- Mo3Al intermetallic in Pm-3n, No. 223, paired Mo and Al vacancies: DFT-r2SCAN (remark: this method missed its lab check on diffusion in compounds; a lower path may exist) diffusion energy barrier 1.61 eV, E_a of diffusion including the defect formation energy, stoichiometric compound at 300 °C 8.01 eV
- gas-phase reaction TeMe(NHtBu) → TeMe + NHtBu: a collision-limit estimate on r²SCAN-D4//PBE0-D3(BJ) (remark: not checked against measurements; spin-orbit coupling is treated only roughly) upper-limit estimate of log10(k_∞ / s⁻¹) at T = 200 °C -1.2, upper-limit estimate of log10(k_∞ / s⁻¹) at T = 300 °C 2.4, upper-limit estimate of log10(k_∞ / s⁻¹) at T = 400 °C 4.8
- clean Si(001)-(2×1) apart from the reaction site, reaction F* + H* → HF(g) (recombinative desorption) at neighbouring atoms of two dimers in one row (Ge-F and Ge-H), 2.36 nm² simulation cell: transition-state theory on RPBE//r²SCAN+rVV10 (remark: r2SCAN+rVV10 missed its lab check on barriers; a state with two lone dangling bonds may have a lower, spin-polarized form) log10 of the rate constant in s⁻¹ at 400 °C 3.9, log10 of the rate constant in s⁻¹ at 600 °C 6.0, log10 of the rate constant in s⁻¹ at 800 °C 7.4, log10 of the rate constant in s⁻¹ at 1000 °C 8.3
- Ru-site Mg in the Σ5 (310)/[001] symmetric tilt GB of RuAl with the CsCl structure, 3.55 at/nm² of solute: PBEsol + Landauer transport (remark: the same calculation in r2SCAN missed its lab check on pure metals' clean boundaries; may not be converged) Δγ_GB (specific resistance change from the clean GB) -0.21 fΩ m², AR 2.04 fΩ m², average probability of electron reflection 72.8 %, Landauer conductance per unit area 0.3575 ×10¹⁵ S/m²
- a-GaZnO (Ga:Zn = 1:1), Ga atom (with a share of the trapped electrons; neighbours O at 1.84, 1.85 and 1.98 Å; nearest metal Ga at 2.51 Å; 1.45 Å from the defect) at an O vacancy (charge 0; the missing O was bonded to 2 Ga and 2 Zn; nearest metals Ga at 1.4 Å, Ga at 1.6 Å, Zn at 2.3 Å, Zn at 2.8 Å and Zn at 2.9 Å): DFT-r2SCAN (remark: a learned potential made the glass) change in s-orbital occupation in the atomic sphere relative to the same atom in the defect-free structure 0.06
- gaseous Mo(EtCp)H2⁻, quintet, anion of: (ethylcyclopentadienyl)dihydridomolybdenum: B2GP-PLYP-D3(BJ)//ωB97X-D3(BJ) (remark: the singlet is spin-contaminated, so the true gap may differ much; a ground state's spin is unsure) quintet-to-singlet electronic energy change 0.19 eV
- Ge (Fd-3m) doped with 0.463 at.% substitutional P (2.0×10²⁰ cm⁻³), periodic arrangement of neutral dopant atoms, undoped bulk r2SCAN cell dimensions, without spin-orbit coupling, E_CBM evaluated at L: TASK on r²SCAN geometries (remark: not checked against measurements) v_doped/v_undoped (band velocity at the Fermi surface, supercell folding corrected) 0.98, retained spectral weight (unfolded band, Fermi surface) 94 %, phosphorus admixture in the band at the Fermi energy 2.0 %, site-projected band weight at the Fermi surface (replaced atom, before doping) 0.5 %
- a-InGaZnO4 at a low density of 5.24 g/cm³, In atom (neighbours O at 2.08, 2.12, 2.12, 2.16 and 2.28 Å; nearest metal In at 3.15 Å; 4.24 Å from the defect) at an O vacancy (charge +1; the missing O was bonded to 2 Ga and 1 Zn; nearest metals Ga at 1.8 Å, Ga at 1.8 Å, Zn at 2.2 Å, Ga at 3.2 Å and In at 3.4 Å): LAK on r²SCAN geometries (remark: a learned potential made the glass; this form is never the stable one in HSE06) N_s↑ − N_s↓ in the atom's PAW sphere 0.003 electrons, p component of the local spin magnetization in the PAW sphere 0.003 electrons, spin-up minus spin-down d occupation in the atom's PAW sphere 0.001 electrons
- HfO2/nitrided-SiO2 gate stack on Si(001), O atom (bonded to 2 Si at 1.66 Å with an angle of 138°; 1.7 Å from the defect's centre; 0.1 Å into the Si from the Si/SiO2 interface at the channel's lower face) at a Si dangling bond (backed by two Si and one O) (charge 0; spin moment 1 μB; 0.4 Å into the Si from the Si/SiO2 interface at the channel's lower face) in a stack: HSE06 ΔSCF (remark: atoms' shifts narrowly missed their lab check; one small model of the interface; the mean of any spin-split line; includes this model's interface dipole) O 1s XPS chemical shift from the mean line inside the amorphous SiO2 on the top face of the channel in the defect-free stack -0.97 eV
- Ir(111) with a quarter monolayer of O adsorbed at fcc hollows in a (2×2) pattern, surface O atom (bonded to Ir, and to C of the adsorbate; 0.8 Å above the adsorbate-free surface's top heavy atom) beside intact adsorbed pyrrole, adsorption density 0.98 nm⁻²: PBEsol ΔSCF on r²SCAN+rVV10 geometries (remark: its lab check passed, but had no case like this; a bond of the surface opens) O 1s BE (vs. E_F, one-point calibration to experiment) 530.30 eV
- bare W(110), reaction Ru(tmm)(CO)3 → Ru(tmm)(CO)2* + CO* (Ru(tmm)(CO)3 = tricarbonyl(trimethylenemethane)ruthenium) at a full inhibitor layer of acetic acid (bound by AcOH → C2H3O2* + ½ H2; 7.4 per nm²), 1.48 nm² cell: r²SCAN+rVV10 (remark: not checked against measurements; from a constrained structure, not a true saddle) ΔE_TS (vs. separated reactants) 6.61 eV, energy barrier with respect to the adsorbed state 7.01 eV, shift of the transition-state energy by the inhibitor, inhibited less uninhibited surface, each at its best site 12.34 eV
- amorphous In-Ga-Zn oxide (In:Ga:Zn = 2:1:1), O atom (bonded to 1 In, 1 Ga and 1 Zn; 2.96 Å from the defect) at an O vacancy holding one H (charge +1; as H on metal; the missing O was bonded to 2 In and 2 Zn; nearest metals Zn at 2.0 Å, In at 2.2 Å, In at 2.2 Å, Zn at 2.5 Å and Zn at 3.5 Å): LAK on r²SCAN geometries (remark: such values missed their lab check; a learned potential made the glass) oxygen-17 quadrupolar coupling C_Q 3.24 MHz
- the hcp Ru(0001) / 7 C atoms per nm² / hcp Ru(0001) junction, listed from the bottom up, close-packed rows parallel: DFT-r2SCAN (remark: an idealized interface) areal Bader charge density of the C -6.1 e/nm²
- gas-phase reaction CoCp(chd) → Co(chd) + Cp, chd: 1,3-cyclohexadiene: a collision-limit estimate on ωB97M-V//PBE0-D3(BJ) (remark: not checked against measurements; unsure, as CCSD(T) disagrees; a ground state's spin is unsure) upper-limit estimate of log10(k_∞ / s⁻¹) at T = 200 °C -24.3, upper-limit estimate of log10(k_∞ / s⁻¹) at T = 300 °C -16.4, upper-limit estimate of log10(k_∞ / s⁻¹) at T = 400 °C -10.9
- GeCl4 on an initially clean (110) surface of NiAl, coverage 1.08 per nm², reacted: split into GeCl3 (on Al and Ni) and Cl (on Al and Ni), 1 Ge-Cl bond opened: rev-vdW-DF2 (remark: the same calculation in r2SCAN+rVV10 missed its lab check; other products may be lower) energy of reactive adsorption from the gas phase, negative for exothermic adsorption -2.44 eV
- bare Si(100), with buckled dimers (p(2×2)), reaction ZrCl4 → ZrCl3* + Cl* (dissociative adsorption), computational cell spanning 1.18 nm^2: HSE06-D3(BJ)//r²SCAN+rVV10 (remark: r2SCAN+rVV10 missed its lab check on barriers; a higher saddle may lie on the way; the saddle covers only a later part of the step) ΔE‡ relative to the adsorbed reactants -0.02 eV, transition state energy E_TS referenced to the non-interacting reactants -1.92 eV, E_a,rev 0.06 eV, maximum cumulative rise in energy from any state to a later one on the reaction profile, net of any dips 0.00 eV
- H atom loss from gaseous ZrH3(SH) to form ZrH2(SH): B2GP-PLYP-D3(BJ)//ωB97X-D3(BJ) (remark: not checked against measurements) bond dissociation energy (BDE) at 0 K 2.98 eV
- isolated Al⁰–Cr⁰ atom pair, for the lowest-energy unrestricted determinant found: scalar-relativistic r²SCAN (remark: spin-contaminated, so the true ground state's may differ) difference between the numbers of majority- and minority-spin electrons at 1.8 Å 5, difference between the numbers of majority- and minority-spin electrons at 2 Å 5, difference between the numbers of majority- and minority-spin electrons at 2.2 Å 5
- N_O in amorphous In-Ga-Zn-O (In:Ga:Zn = 1:1:2), oxygen position formerly bound to zinc at 1.94 and 2.00 Å, indium at 2.12 Å and gallium at 2.14 Å, Fermi level at the bottom of the conduction band, relative to half a molecule each of N2 and O2: DFT-HSE06 (remark: a learned potential made the glass; not checked against measurements, and a related check on crystals missed; one site in one model) E_f (q = +1) 6.06 eV, E_f (q = -1) 3.40 eV
- 4H-carborundum, O–N defect pair (O_i–N_i), 4H phase, q = +1, C lattice site with 4 C–Si distances of 1.89 Å: DFT-r2SCAN q_Bader(Si) for one atom 3.1 Å from the defect center 2.77 e, q_Bader(C) for one atom 3.1 Å from the defect center -2.71 e, q_Bader(C) for one atom 3.2 Å from the defect center -2.71 e, q_Bader(Si) for one atom 3.2 Å from the defect center 2.72 e, q_Bader(C) for one atom 3.3 Å from the defect center -2.73 e, ⟨q_Bader⟩ over 2 C atoms at 3.4 Å from the defect centre -2.75 e
- gas-phase reaction Ge(NEtMe)2 → GeH(NEtMe) + MeN=CHMe: CCSD(T)//PBE0-D3(BJ) (remark: not checked against measurements) ΔrH(298 K) 120.6 kJ/mol
- an isolated pair of neutral Na and Ca atoms, lowest electronic state found, relative to the separate atoms: scalar-relativistic MP2 (remark: not checked against measurements) interatomic potential at 0.4 Å 1039.1 eV, interatomic potential at 0.45 Å 763.8 eV, interatomic potential at 0.5 Å 559.1 eV, interatomic potential at 0.6 Å 316.1 eV, interatomic potential at 0.7 Å 193.6 eV, interatomic potential at 0.8 Å 127.4 eV
- monoclinic P21/c ZrO2, on a (011) polar-phase template at +2% epitaxial strain, each phase in its own minimum-energy orientation: r²SCAN+rVV10 mass density ρ 6.121 g/cc, effective polar phonon frequency ω_eff 331 1/cm
- TiN(100) (clean surface), bis(ethylcyclopentadienyl)ruthenium adsorbed on a full inhibitor layer of isopropanol (bound by iPrOH → C3H7O* + ½ H2; 5.0 per nm²), 1.78 nm² periodic slab model: r²SCAN+rVV10 (remark: its electronic state is in doubt) nearest molecule-to-inhibitor H-H distance 2.26 Å, height of the precursor Ru atom above the topmost heavy atom of the undisturbed layer 4.0 Å, net molecular charge in the adsorbed state (Bader partitioning) 0.00 e
- gas-phase ion-pair formation e⁻ + BMe(OH)2 → BMe(OH)⁺ + OH⁻ + e⁻: CCSD(T)//ωB97X-D3(BJ) (remark: not checked against measurements) thermochemical threshold at 0 K 10.75 eV
- the gas-phase reaction [SnBr2]2 → 2 SnBr2: a collision-limit estimate on ωB97M-V//PBE0-D3(BJ) (remark: not checked against measurements) upper-limit estimate of log10(k_∞ / s⁻¹) at T = 200 °C 7.0, upper-limit estimate of log10(k_∞ / s⁻¹) at T = 300 °C 9.1, upper-limit estimate of log10(k_∞ / s⁻¹) at T = 400 °C 10.6
- hydroxylated monoclinic HfO2 (-111) facet with 2.3 terminal OH and 2.3 μ-OH groups per nm², C atom (in C6H15HfN2; bonded to 3 H and C; C-C 1.51 Å) of the adsorbed product of the step O-Hf(NEtMe)3* → O-Hf(NEtMe)(NMeCHMe)* + HNEtMe (earlier: Hf(NEtMe)4 binds at O-H and loses NEtMe as HNEtMe), adsorption density 0.76 nm⁻²: r²SCAN+rVV10 (remark: the product may have lower forms) shortest C–H bond 1.09 Å, longest C–H bond length 1.10 Å, Δz above the uppermost heavy atom of the adsorbate-free surface 2.8 Å
- (La,Sc):Hf0.5Zr0.5O2, tetragonal P42/nmc, 6.25% La plus 6.25% Sc cation-site substitution with compensating vacancies on 3.12% of O sites, cell and ions relaxed to zero stress, single Hf14Zr14La2Sc2O62 SQS cell: DFT (LDA) (remark: not checked against measurements; the tetragonal cell is distorted, and is tetragonal only on average) ε_∞ (mean) 5.30
- the asymmetric 34.3° tilt grain boundary about [110], (-6 6 5)/(1 -1 -3) in fcc Cu: DFT-r2SCAN (remark: may depend on the cell's size) distance from the center of the largest interstitial hole to the nearest nucleus 1.94 Å
- Ge(100)-p(2×2) (clean, buckled dimers), As atom (in AsH2; bonded to 2 H, and to Ge of the surface) of reacted AsH3 (split into AsH2 (on Ge) and H (on Ge)), adsorption density 0.78 nm⁻²: r²SCAN ΔSCF on r²SCAN+rVV10 geometries (remark: its lab check passed, but had no case like this; its calibration, in a metal, may not carry over; other products may be lower) BE(As 3d5/2) relative to E_vac of the surface prior to adsorption (single-line experimental calibration) 46.08 eV
- the reaction MoO2NCl* + H* → MoO2N* + HCl* on Mo/N-terminated β-Mo2N(001): optB88-vdW//rev-vdW-DF2 (remark: the same calculation in rev-vdW-DF2 missed its lab check; the program warned about an electronic state; only an estimate, as no saddle converged; the top lies below the separated reactants or products) activation barrier from reactants adsorbed at infinite separation 1.75 eV
- cluster of 5 Ag atoms on freestanding single-layer MoS2 with one S vacancy per 16 top-layer S sites, most stable cluster geometry obtained, surface reaction not included: rev-vdW-DF2 (remark: the same calculation in r2SCAN+rVV10 missed its lab check) formation energy per atom relative to the bulk metal 0.93 eV, mean adsorption energy per atom relative to free atoms (positive = exothermic) 1.84 eV